First-principles data

Q: What does ωB97M-V//ωB97X-D3(BJ) give for gas-phase NH$_{3}$⁺ formation via e⁻ + GeH$_{2}$(NH$_{3}$) → GeH$_{2}$ + NH$_{3}$⁺ + 2e⁻ (remark: not checked against measurements)?
A: The thermochemical threshold E$_{th}$(0 K) is 11.00 eV.

Q: What does r2SCAN-D4//ωB97X-D3(BJ) give for the gas-phase dissociative ionization e⁻ + BH2(vinyl) → BH(vinyl) + H⁺ + 2 e⁻ (remark: not checked against measurements)?
A: The thermochemical threshold E$_{th}$(0 K) is 17.67 eV.

Task: estimate the r2SCAN+rVV10 result for Pt cluster with 3 atoms on Ir(111) (unreacted with the surface) (remark: this method missed its lab check).
Answer: energy of the heaped or upright form less the flat-lying form 1.60 eV

Task: estimate the ωB97M-V/C-PCM//B3LYP-D4 result for aqueous Si-N acid hydrolysis of SiF$_{3}$-NH$_{2}$ (SiN cluster model) with H$_{3}$O⁺ (3 further explicit waters, etchant at 1 mol/L, associative path) (remark: this method missed its lab check; the change with temperature is unreliable; probably too high, as the hydronium must stay beside the bond; ωB97M-V's Si-N barriers are far below those from measured etch rates).
Answer: lg(k/s⁻¹) per bond from Eyring theory at 80 °C and c(etchant) = 1 mol/L 0.5 and lg(k/s⁻¹) per bond from Eyring theory at 160 °C and c(etchant) = 1 mol/L 0.9

Q: What does r2SCAN+rVV10 give for the reaction Si-H* + BCl3 → Si-BCl2* + HCl (ligand exchange on a hydrogen-ended surface) on H-saturated Si(100)-(2×1) dimer surface, one H per dimer atom (1.18 nm² cell) (remark: not checked against measurements)?
A: The adsorption energy before reaction (negative if bound) is -0.26 eV, the ΔE$_{rxn}$ from the separated reactants to the separated products is 0.59 eV, the energy of the adsorbed products relative to the separated reactants, before desorption is 0.40 eV and the energy of desorption of the gaseous product is 0.18 eV.

Q: What does HISS + transition-state theory with r2SCAN prefactors give for interstitial hydrogen in amorphous indium gallium zinc oxide (In:Ga:Zn = 1:4:1) (174-atom sample no. 6) (remark: a learned potential made the glass; the activation energy is too high, to judge by measurements)?
A: The trap-limited defect diffusivity at 100 °C as log10(D in cm²/s), E$_{F}$ at the CBM, trapping in charge state -1 is -28.9, the trap-limited defect diffusivity at 200 °C as log10(D in cm²/s), E$_{F}$ at the CBM, trapping in charge state -1 is -23.0, the trap-limited defect diffusivity at 300 °C as log10(D in cm²/s), E$_{F}$ at the CBM, trapping in charge state -1 is -19.1 and the trap-limited defect diffusivity at 400 °C as log10(D in cm²/s), E$_{F}$ at the CBM, trapping in charge state -1 is -16.3.

Q: What does r²SCAN give for interstitial Na in CuAu-ordered GaAlAs2 (space group P-4m2) (an ordered alloy)?
A: The Q$_{Bader}$(Na), q = +1 is 0.79 e.

Task: estimate the r2SCAN on r2SCAN+rVV10 geometries result for the reaction Si-O + HCl → Si-Cl + H-O of one molecule with one Si-O bond in carbon-doped oxide (SiCOH) with two CH3 for every three Si (amorphous Si$_{27}$C$_{18}$O$_{45}$H$_{54}$ model) (lowest found in a search over such bonds) (remark: the same calculation in r2SCAN+rVV10 missed its lab check on reaction energies; the glass is a bond-switching model).
Answer: ΔE$_{r}$ with respect to the isolated gas molecule and the empty glass host (exothermic if < 0) -0.01 eV

Task: estimate the HISS result for the Os$_{Hf}$ defect in monoclinic hafnia (space group P2$_{1}$/c) (net spin 0 μB at charge -2 and 1 μB at charge -3) (remark: a lower electronic state was found; one charge is never the lowest (negative U); one vibration describes it poorly; the carrier changes its orbital on the way; the host also self-traps holes; from an extrapolated curve; such barriers missed their lab check, and real ones can be far lower).
Answer: Marcus barrier for hole capture in charge state -3 0.74 eV

Q: What does r²SCAN give for the Mn$_{i}$ defect in aluminum nitride (in the lowest form on its migration path) (remark: the supercell may bias an open shell's anisotropy; not checked against measurements)?
A: The algebraically smallest eigenvalue of P$_{ij}$, the elastic dipole tensor, in the +2 charge state with E$_{F}$ at the valence-band edge (positive if the crystal expands) is 10.2 eV, the P$_{2}$ (principal elastic dipole components ordered P$_{1}$ ≤ P$_{2}$ ≤ P$_{3}$, positive = expansive), q = +2, E$_{F}$ = E$_{VBM}$ is 12.2 eV and the P$_{1}$ in the +2 charge state for E$_{F}$ = E$_{v}$ (elastic dipole principal values ordered P$_{1}$ ≥ P$_{2}$ ≥ P$_{3}$, positive for dilatation of the crystal) is 30.3 eV.

Task: estimate the harmonic transition-state theory on RPBE//rev-vdW-DF2 result for the decomposition SiH$_{2}$CH$_{3}$* → SiHCH$_{3}$* + H* over Ni-terminated δ-Ni$_{2}$Si(100), indexed with b < a < c.
Answer: log10(k$_{1}$/s⁻¹), forward step, T = 200 °C 10.1, log10(k$_{1}$/s⁻¹), forward step, T = 300 °C 10.7, log10(k$_{1}$/s⁻¹), forward step, T = 400 °C 11.1 and lg(k$_{rev}$/s⁻¹) at 300 °C, site-normalised, unit coverages 13.0

Q: What does LDA give for polar o-ZrO$_{2}$ with 6.25% of the cations replaced by Al and 1.56% of the O sites left vacant as compensation (clamped to the polar phase's (001) plane at -1% biaxial strain, in its own lowest orientation, one quasi-random Zr30Al2O63 cell) (remark: not checked against measurements)?
A: The energy relative to the polar orthorhombic Pca2_1 film is 0.0 meV per formula unit.

Task: estimate the ωB97M-V//ωB97X-D3(BJ) result for gaseous InH(NEtMe) (name: (ethylmethylamido)hydridoindium).
Answer: ΔE$_{relax}$ (cation, neutral geometry → cation geometry) -1.30 eV and energy of the relaxed anion relative to the anion at the neutral geometry -0.50 eV

Q: What does r2SCAN on r2SCAN+rVV10 geometries give for substitutional N_O defect at the (100) 180° domain wall of Pca2_1 HfO$_{2}$ (with the tetragonal pattern kept and the polar layers in register, charge -1, defect at (0.25, 0.75, 0.25) of the non-polar parent's cell, 3-fold O site, one defect per 51 Å² of wall, wall moving with oxygen staying in its cation tetrahedron) (remark: not checked against measurements; the fixed cell favours places midway through a step; depends on the cell's width; uncorrected for its images' field, which can attract the wall)?
A: The migration barrier for the domain-wall step through the defect, easier direction is 0.242 eV, the E$_{b}$ (wall step through the defect, harder direction) is 0.368 eV, the highest overall energy barrier for domain-wall motion past the defect in the easier direction is 0.381 eV and the overall barrier to wall passage through the defect, higher-barrier direction is 0.387 eV.

Task: estimate the LAK on r2SCAN geometries result for a Ga atom (with a share of the trapped electrons; neighbours O at 1.85, 1.86 and 1.93 Å; nearest metal Zn at 2.50 Å; 2.21 Å from the defect) at interstitial H (charge -1; as a hydroxyl; nearest metals Ga at 2.2 Å, Zn at 2.3 Å, Ga at 2.7 Å, Ga at 2.7 Å and In at 3.0 Å) in amorphous InGaZnO4 (remark: such values missed their lab check; a learned potential made the glass; metals trap two of the electrons, and in HSE06 such forms are almost never as stable as charge +1).
Answer: ⁷¹Ga quadrupolar coupling constant C_Q 8.0 MHz and η$_{Q}$ 0.69

Q: What does a collision-limit estimate on r2SCAN-D4//PBE0-D3(BJ) give for the gas-phase reaction NbO(NEt2)3 → NbO(NEt2)2 + NEt2 (remark: not checked against measurements)?
A: The upper limit of log10 k∞ (k∞ in s⁻¹) at 200 °C is -15.5, the upper limit of log10 k∞ (k∞ in s⁻¹) at 300 °C is -9.2 and the upper limit of log10 k∞ (k∞ in s⁻¹) at 400 °C is -4.8.

Task: estimate the CCSD(T)//ωB97X-D3(BJ) result for gaseous CBr (name: bromomethylidyne radical) (remark: not checked against measurements).
Answer: vertical ionisation energy (VIE) 8.77 eV, vertical electron affinity (VEA) 1.13 eV, adiabatic electron affinity EA_ad 1.45 eV and vertical photodetachment energy of the anion 1.78 eV

Q: What does HISS give for the O-site F dopant in amorphous InGaZnO (In/Ga/Zn = 3/1/1) (at an O site originally bonded to Ga at 1.83 Å, In at 2.07 Å, In at 2.20 Å, Fermi level at the conduction band minimum, against ½F2 and ½O2) (remark: a learned potential made the glass; not checked against measurements; one site in one model; includes a lasting rearrangement of the glass)?
A: The E$_{form}$, charge state -1 is 1.06 eV.

Task: estimate the r2SCAN+rVV10//rev-vdW-DF2 result for solid Ga(C9H15N2)(Me)2 (C9H15N2 has SMILES CC(C)(C)NCc1ccc[n-]1) (molecular crystal, space group P21/c, 4 formula units per primitive cell, hypothetical packing copied from the Al analogue) (remark: the same calculation in rev-vdW-DF2 missed its lab check on differences between like compounds).
Answer: energy of sublimation in the static-lattice approximation 119.7 kJ/mol and estimated sublimation enthalpy ΔH$_{sub}$ at 298 K (static ΔE$_{sub}$ − 2RT) 114.7 kJ/mol

Q: What does ωB97X-D3(BJ) give for the gas-phase formation of TiHCl$_{3}$ and SiH$_{3}$SiH$_{2}$Cl from TiCl$_{4}$ and Si$_{2}$H$_{6}$ via ligand exchange?
A: The 298 K reaction entropy at 1 bar is 32.2 J/(mol K) and the zero-point energy correction to the reaction enthalpy is -1.7 kJ/mol.

Q: What does HSE06-D3(BJ)//r2SCAN+rVV10 give for the etch step (*N)ZrF3 + HF(g) → *NH + ZrF4(g) (HF breaking the last Zr-N back bond; once the site has reacted with 2 HF; Zr in place of the reacting Si atom; the site also has a dative bond to *NH2) on β-Si$_{3}$N$_{4}$(0001) surface with 6.0 NH$_{2}$ groups and 6.0 NH groups per nm² (1.50 nm² cell) (remark: r2SCAN+rVV10 missed its lab check on barriers; a lower adsorbed state, with the proton already passed, may exist)?
A: The activation barrier relative to the adsorbed reactants is 1.04 eV.

Q: What does r²SCAN give for interstitial H in 2H-MoS2 (space group P63/mmc) (2H polytype, at the measured lattice, charge -1)?
A: The mean Bader charge per atom for 2 S atoms lying 4.5 Å from the defect center is -0.65 e and the mean Bader charge per atom for 2 S atoms lying 5.4 Å from the defect center is -0.64 e.

Task: estimate the DD-r2SCAN result for the Ni$_{Zr}$ defect in monoclinic zirconium dioxide (in its lowest form at each charge) (remark: not checked against measurements).
Answer: trap level E$_{t}$ − E$_{v}$ (-2/-1) 1.61 eV, linear pressure coefficient of ε(-1/-2) − E$_{VBM}$ 24 meV/GPa and rate of change with pressure of E$_{C}$ − E$_{T}$ for the (-1/-2) level -22 meV/GPa

Task: estimate the r²SCAN result for an O atom (bonded to 3 Ga; 2.69 Å from the defect) at an O vacancy (charge +2; the missing O was bonded to 4 Ga; nearest metals Ga at 2.1 Å, Ga at 2.2 Å, Ga at 2.3 Å, Ga at 2.4 Å and Ga at 3.3 Å) in am-Ga$_{2}$O$_{3}$ (remark: not checked against measurements; a learned potential made the glass; without the cell's charged background, about 0.2 eV higher per unit of positive charge; with the core hole its sign may differ).
Answer: initial-state oxygen 1s core-electron binding energy minus its mean value in the film without defects 0.40 eV and initial-state chemical shift of the O 1s XPS binding energy from the same atom's defect-free value 0.34 eV